{"formula": "trigonal SbSe", "sg": "P-3m1", "xc": "r2SCAN+rVV10", "interband ε2 (3 eV)": 24, "interband ε2 (5 eV)": 4.4}
{"formula": "monoclinic Bi2Te2S", "sg": "P21/m", "xc": "r2SCAN+rVV10 shifted to the HSE06 gap", "calculated onset above band gap [eV]": 0.36, "onset of direct absorption at 10 per μm [eV]": 1.12, "direct absorption at 589 nm [per μm]": 51, "efficiency of an ideal solar cell 0.5 μm thick by direct absorption [%]": 15.3}
{"formula": "FrSr2IO6", "sg": "R3", "xc": "r²SCAN", "nearest neighbours (I–O) [Å]": 1.89, "nearest neighbours (Sr–O) [Å]": 2.41, "nearest neighbours (Fr–O) [Å]": 2.87}
{"formula": "triclinic MoTe4Br", "sg": "P-1", "xc": "r2SCAN+rVV10", "mean Bader charge (Mo) [e]": 0.76, "mean Bader charge (Te) [e]": -0.05, "mean Bader charge (Br) [e]": -0.57}
{"formula": "RbMnI3", "sg": "P-1", "xc": "r2SCAN+U+rVV10", "sizes of spin moments (with spin-orbit coupling, Mn) [μB]": 4.46}
{"formula": "monoclinic SrMn3Al9", "sg": "C2/m", "xc": "r²SCAN", "plasma frequency [eV]": 2.53, "rms Fermi velocity [×10⁵ m/s]": 3.26, "resistivity times mean free path [×10⁻¹⁶ Ω m²]": 27.1, "lowest plasma frequency [eV]": 2.49, "highest plasma frequency [eV]": 2.59, "resistivity times mean free path along best axis [×10⁻¹⁶ Ω m²]": 25.6}
{"formula": "monoclinic ScZn11Si", "sg": "C2/m", "xc": "r²SCAN", "mean Bader charge (Sc) [e]": 1.51, "mean Bader charge (Zn) [e]": -0.09, "mean Bader charge (Si) [e]": -0.54}
{"formula": "orthorhombic HfFe6Al6", "sg": "Immm", "xc": "r²SCAN", "states at the Fermi level [per eV per atom]": 0.41}
{"formula": "orthorhombic Y7Ru2Te2", "sg": "Imm2", "xc": "r²SCAN", "log moment slope with log volume": 1.47, "hydrostatic bulk modulus [GPa]": 64.1}
{"formula": "CaRhIn4", "sg": "Pmma", "xc": "r²SCAN", "plasma frequency [eV]": 3.68, "rms Fermi velocity [×10⁵ m/s]": 7.78, "resistivity times mean free path [×10⁻¹⁶ Ω m²]": 29.5, "lowest plasma frequency [eV]": 3.06, "highest plasma frequency [eV]": 4.48, "resistivity times mean free path along best axis [×10⁻¹⁶ Ω m²]": 20.1}
{"formula": "rhombohedral Nb4C3", "sg": "R3m", "xc": "r²SCAN", "formation energy [eV per atom]": -0.59}
{"formula": "C7H6CuIN4", "sg": "P-1", "xc": "r2SCAN+rVV10", "mean Bader basin volume (Cu) [Å³]": 14.6, "mean Bader basin volume (C) [Å³]": 9.8, "mean Bader basin volume (N) [Å³]": 13.2, "mean Bader basin volume (H) [Å³]": 6.0, "mean Bader basin volume (I) [Å³]": 46.2}
{"formula": "cubic Ca4As2Se", "sg": "Fd-3m", "xc": "r2SCAN+rVV10", "field gradient Vzz (Ca) [×10²¹ V/m²]": -1.41, "field gradient's asymmetry (Ca)": 0.00, "quadrupole coupling size (Ca) [MHz]": 1.39, "highest NQR line (Ca) [MHz]": 0.298, "field gradient Vzz (As) [×10²¹ V/m²]": -6.54, "field gradient's asymmetry (As)": 0.00}
{"formula": "orthorhombic BiSbSe3", "sg": "Pnma", "xc": "r2SCAN+rVV10", "field gradient Vzz (Bi) [×10²¹ V/m²]": 11.2, "field gradient's asymmetry (Bi)": 0.47, "quadrupole coupling size (Bi) [MHz]": 114, "highest NQR line (Bi) [MHz]": 18.7, "field gradient Vzz (Sb) [×10²¹ V/m²]": -19.1, "field gradient's asymmetry (Sb)": 0.01}
{"formula": "monoclinic ordered AuIn0.5Ga0.5O3", "sg": "C2/c", "xc": "r2SCAN shifted to the HSE06 gap", "refractive index at long wavelengths": 2.36, "electronic permittivity": 5.57, "refractive index at 589 nm": 2.47, "birefringence at long wavelengths": 0.507, "birefringence at 589 nm": 0.584, "Abbe number": 16}
{"formula": "orthorhombic TbNi(SO4)(OH)3", "sg": "Pnma", "xc": "r2SCAN+U", "electron mass (along a) [m_e]": 42}
{"formula": "tetragonal Fe9ZnGe2", "sg": "I4/mmm", "xc": "r²SCAN", "volume [Å³ per atom]": 12.1}
{"formula": "Ca3Pt2As4", "sg": "C2/m", "xc": "r²SCAN", "remark": "metallic, and in good metals electrons carry most of the heat", "bulk over shear modulus": 2.14, "longitudinal sound speed [km/s]": 4.26, "transverse sound speed [km/s]": 2.28, "mean sound speed [km/s]": 2.55, "Debye temperature [K]": 272, "minimum lattice thermal conductivity [W/(m K)]": 0.63}
{"formula": "tetragonal Sr2LaAl2O7", "sg": "I4/mmm", "xc": "r²SCAN", "mean Bader basin volume (Sr) [Å³]": 15.9, "mean Bader basin volume (La) [Å³]": 16.3, "mean Bader basin volume (Al) [Å³]": 3.1, "mean Bader basin volume (O) [Å³]": 12.8}
{"formula": "monoclinic Mg2VBr6", "sg": "C2/m", "xc": "r2SCAN+U+rVV10", "net magnetic moment [μB per atom]": 0.00}
{"formula": "monoclinic SrRh(PO4)2", "sg": "C2/m", "xc": "r²SCAN", "Neel temperature [K]": 17, "mean field temperature [K]": 34, "Curie Weiss temperature [K]": -52, "magnon bandwidth [meV]": 25, "fastest magnon speed [km/s]": 14}
{"formula": "tetragonal Sc3TiCo4", "sg": "P4/mmm", "xc": "r²SCAN", "net magnetic moment [μB per atom]": 0.18}
{"formula": "orthorhombic WNiIr2", "sg": "Pmmm", "xc": "r²SCAN", "absorption of a small sphere in water (400 to 700 nm) [μm²/μm³]": 8.1, "absorption of a small sphere in water (700 to 1350 nm) [μm²/μm³]": 3.3}
{"formula": "rhombohedral BiMn2ScO6", "sg": "R3", "xc": "r2SCAN+U", "magnetisation [T]": 0.80}